We ran PBEsol on O diffusion along the Σ9 (114)[1-10] symmetric tilt grain boundary in bcc Mo (remark: the same calculation in r2SCAN missed its lab check) and found that its E_seg relative to the most stable bulk Mo site (negative = bound) is -2.43 eV.
When the gas-phase dissociative ionization e⁻ + SnF(OH)2 → Sn(OH)2⁺ + F + 2 e⁻ is calculated with B2GP-PLYP-D3(BJ)//ωB97X-D3(BJ) (remark: not checked against measurements), the 0 K thermochemical threshold energy is 12.29 eV.
When orthorhombic Hf₃AlN (space group Cmcm, orthorhombic) (r2SCAN structure, axes a < c < b) is calculated with r²SCAN + Boltzmann transport with a constant mean free path (remark: not checked against measurements), the orbital contribution to the transverse MR ratio (3-axis avg., B·λ = 100 T·nm) is 1.8 %, the orbital contribution to the transverse MR ratio (3-axis avg., B·λ = 1000 T·nm) is 52 %, the orbital Δρ∥/ρ0 averaged over three axes at Bℓ = 100 T·nm is 0.73 % and the orbital Δρ∥/ρ0 averaged over three axes at Bℓ = 1000 T·nm is 17 %.
We ran RPBE//rev-vdW-DF2 on the reaction CH3CH2CH2CH2* → CH3CH2CHCH2* + H* on Ru(10-11) (remark: not checked against measurements) and found that its ΔE of reaction with adsorbates at infinite separation is -0.30 eV.
When the gas-phase ligand exchange TaCl5 + AlH3 → TaHCl4 + AlH2Cl is calculated with collision theory for hard spheres 5 Å across (remark: not checked against measurements; no saddle was found, and the real rate may be far lower), the log10 rate constant (upper bound, cm3 molecule-1 s-1, 100 °C, high-P limit) is -9.4, the log10 rate constant (upper bound, cm3 molecule-1 s-1, 200 °C, high-P limit) is -9.3, the log10 rate constant (upper bound, cm3 molecule-1 s-1, 300 °C, high-P limit) is -9.3 and the log10 rate constant (upper bound, cm3 molecule-1 s-1, 400 °C, high-P limit) is -9.2.
We ran r²SCAN on interstitial N next to interstitial N in 4H-SiC (space group P63mc) (4H polytype, charge -2, Cs symmetry, local vibrational mode: the highest of 6 found about its light atoms) (remark: further local modes may be missing) and found that its ν_harm is 1241 1/cm, its harmonic LVM frequency (defect nitrogen pair as ¹⁵N¹⁵N instead of ¹⁴N¹⁴N) is 1214 1/cm and its harmonic wavenumber for ¹²C → ¹³C isotopic substitution at a site 1.44 Å from the N atom of the defect is 1229 1/cm.
When gaseous ZnF(NH2) (name: amidofluorozinc) is calculated with ωB97M-V//ωB97X-D3(BJ), the cation energy change on optimisation from the neutral molecule's geometry is -0.42 eV.
When Al₀.₈₃Sc₀.₁₇N:Lu (4.17 cat%), layered hexagonal structure with the layers fixed flat (stress-free, one quasi-random Al38Sc8Lu2N48 cell) is calculated with HSE06 on r²SCAN+rVV10 geometries (remark: not checked against measurements), the energy relative to the wurtzite phase is 147.6 meV per formula unit.
When the 78 O atoms in amorphous In-Zn-O with In:Zn = 1:5 (defect-free, quenched sample 1) is calculated with HSE06 on r²SCAN geometries (remark: such values missed their lab check; a learned potential made the glass), the mean absolute ¹⁷O quadrupolar coupling constant C_Q over all sites is 2.51 MHz, the ⟨abs(C_Q)⟩ of ¹⁷O over the 6 sites with 3 metal–O bonds each is 3.88 MHz, the ⟨abs(C_Q)⟩ of ¹⁷O over the 67 sites with 4 metal–O bonds each is 2.43 MHz and the ⟨abs(C_Q)⟩ of ¹⁷O over the 5 sites with 5 metal–O bonds each is 1.99 MHz.
When an N atom (bonded to 6 Ti at 2.10 to 2.12 Å; 4.3 Å into the electrode from the electrode's outer plane) in a stack of amorphous HfO₂ capacitor with TiN(001) electrodes and 5.2 excess O atoms per nm² is calculated with r²SCAN ΔSCF (remark: atoms' shifts narrowly missed their lab check; one small model of the interface; the stack has a lower, rebuilt form), the XPS binding energy of N 1s with respect to the Fermi level, calibrated to a single experimental line is 397.28 eV and the shift in N 1s binding energy from its average over the electrode's interior nitrogen atoms is -0.01 eV.
We ran r²SCAN on the N_i–S_Cu defect pair in cubic Cu (space group Fm-3m, cubic) (108-site supercell) (remark: not checked against measurements; only an order of magnitude, with no vibrational entropy) and found that its base-10 logarithm of the mass-action constant for pair formation at 100 °C (dilute solution, concentrations per host atom) is 3.3 and its base-10 logarithm of the mass-action constant for pair formation at 400 °C (dilute solution, concentrations per host atom) is 2.3.
We ran rev-vdW-DF2//r²SCAN+rVV10 on the reaction N-H* + HfCl4 → N-HfCl3* + HCl at a full inhibitor layer of HCOOH (bound by HCOOH + NH2* → CHO2* + NH3; 4.3 per nm²), less one molecule per cell, on a-Si₃N₄ slab terminated by NH₂ (4.3 nm⁻²) and NH (4.3 nm⁻²) (1.16 nm² cell) (remark: not checked against measurements; its edge-sharing tetrahedra may be unusually reactive; one patch of a glass that a learned potential made; the slab has a lower form) and found that its ETS relative to the separated reactants is 0.19 eV, its ETS − EIS, with the adsorbed state as initial state (IS) is 1.47 eV, its inhibitor-induced shift in transition-state energy (inhibited minus uninhibited surface, each at its best site) is 1.26 eV, its reaction energy with the products still adsorbed, referenced to the separated reactants is 0.01 eV and its overall energy change of reaction from isolated reactants to isolated products is 0.46 eV.
When Ta (single atom) / free-standing 1L h-BN with tetravacancy (1 N + 3 adjacent atoms missing) (where it lands, in a periodic sheet of 68 atoms) is calculated with r²SCAN+rVV10, the HOMO energy referenced to vacuum at the atom-bearing face is -5.90 eV and the bottom empty electronic level, measured from the vacuum level on the side where the atom sits is -4.64 eV.
When CH₃CH(CH₃)NH on Si-terminated NiSi₂(111) is calculated with rev-vdW-DF2, the Bader charge on the adsorbate (net) is -0.72 e, the adsorbate-induced work function change, one adsorbate per 1.15 nm² is -0.41 eV and the wavenumber of the stiffest harmonic adsorbate mode is 3429 1/cm.
We ran transition-state theory on r²SCAN+rVV10 on one triplet O2 molecule in vitreous Al₂SiO₅ (at one cell's bottleneck, in a ring of 2 Al, 3 Si and 5 O atoms, centred 1.64 Å from the nearest atom of the undisturbed glass, closest contact O to Al 2.01 Å) (remark: not checked against measurements; a learned potential made the glass; the search can miss sites where the gas takes an electron or reacts; uncertain by an order of magnitude or more; a real film may be far more permeable) and found that its log10 P at 25 °C for that cell (dilute-gas permeability P in mol/(m·s·Pa)) is -59.4, its log10 P at 200 °C for that cell (dilute-gas permeability P in mol/(m·s·Pa)) is -43.4, its log10 P at 400 °C for that cell (dilute-gas permeability P in mol/(m·s·Pa)) is -35.2 and its log10 P at 900 °C for that cell (dilute-gas permeability P in mol/(m·s·Pa)) is -26.8.
When CsCl-type YIn (r2SCAN structure) is calculated with HSE06, the ballistic conductance per unit area across the (001) plane is 0.344 ×10¹⁵ S/m², the ballistic conductance per unit area across the (110) plane is 0.358 ×10¹⁵ S/m² and the ballistic conductance per unit area across the (111) plane is 0.355 ×10¹⁵ S/m².
We ran PBEsol on rescaled r²SCAN geometries (VASP) on C substituting for Si at an extrinsic stacking fault (ESF) on (111) in cubic Si (space group Fd-3m, cubic) (charge 0, relative to its site in the bulk) (remark: not checked against measurements) and found that its site energy at 1.2 Å from the fault center (cubic stacking) is 0.019 eV, its site energy at 2.0 Å from the fault center (hexagonal stacking) is 0.036 eV and its site energy at 5.1 Å from the fault center (cubic stacking) is 0.000 eV.
We ran B2GP-PLYP-D3(BJ)//ωB97X-D3(BJ) on electron ionization of gaseous Cr(CO)₅ with neutral loss of Cr(CO)₄ to leave CO⁺ and 2 free electrons (remark: this method's mean absolute error is over its lab check's limit) and found that its 0 K thermochemical threshold energy is 15.85 eV.
We ran HSE06 at r²SCAN's lattice on B on Ga's site next to interstitial H in zinc-blende GaAs (space group F-43m) (charge 0, C3v symmetry) and found that its bond length r(B–H) at the defect centre (64-site cell, one-point Brillouin-zone sampling) is 1.231 Å.
We ran HSE06 on r²SCAN geometries on an In atom (neighbours O at 2.06, 2.12, 2.13, 2.18 and 2.20 Å; nearest metal Ga at 3.01 Å; 4.63 Å from the defect) at an O vacancy (charge +1; the missing O was bonded to 2 Ga and 1 Zn; nearest metals Ga at 1.7 Å, Ga at 1.9 Å, Zn at 2.3 Å, Ga at 3.6 Å and In at 3.8 Å) in a-InGaZnO₄ at a low density of 4.75 g/cm³ (remark: a learned potential made the glass; this form is never the stable one in HSE06) and found that its spin-up minus spin-down s-electron count in the atomic PAW sphere is 0.005 electrons, its p-projected spin density integrated over the atomic PAW sphere is 0.004 electrons and its d-orbital spin population in the atom's PAW sphere is 0.001 electrons.
When the gas-phase dissociative ionization e⁻ + TaF5(PMe3) → TaF5⁺ + PMe3 + 2 e⁻ is calculated with B2GP-PLYP-D3(BJ)//ωB97X-D3(BJ) (remark: not checked against measurements), the 0 K thermochemical threshold energy is 14.78 eV.
We ran LAK + Boltzmann transport on Pmmn Cu3Al(100) under a thin melt-quenched TiN layer (layer of 43 atoms per nm², mean of 2 samples, 92 Å² surface cell, with the a axis shorter than b) (remark: the same calculation in r2SCAN missed its lab check on pure metals; a learned potential made the layer; so thin a layer can crystallize, which makes the result depend on the cell) and found that its diffuse scattering fraction 1 - p (0 for specular scattering) is 0.924, its resistivity increase due to surface scattering times film thickness, per surface, for thick films, averaged over the direction of current flow is 16.33 μΩ cm nm, its resistivity increase due to surface scattering times film thickness, per surface, for thick films carrying current along [001] is 14.98 μΩ cm nm and its resistivity increase due to surface scattering times film thickness, per surface, for thick films carrying current along [010] is 17.68 μΩ cm nm.
When C adatom layer on RhAl(110) terminated by both Al and Rh atoms (1.01 nm² cell) is calculated with r²SCAN+rVV10//rev-vdW-DF2 (remark: not checked against measurements; the surface itself rearranges; at best metastable in rev-vdW-DF2), the average formation energy per adsorbate at a coverage of 7.9 nm⁻², relative to gas-phase CH₄ and H₂ is 3.54 eV, the average formation energy per adsorbate at a coverage of 10.9 nm⁻², relative to gas-phase CH₄ and H₂ is 3.71 eV and the average formation energy per adsorbate at a coverage of 11.9 nm⁻², relative to gas-phase CH₄ and H₂ is 3.80 eV.
When the Cl⁻ + RuO⁺ ion-pair channel of gas-phase RuOCl under electron impact is calculated with PBE0-D3(BJ)//ωB97X-D3(BJ) (remark: not checked against measurements; a ground state's spin is unsure), the 0 K thermochemical threshold energy is 8.89 eV.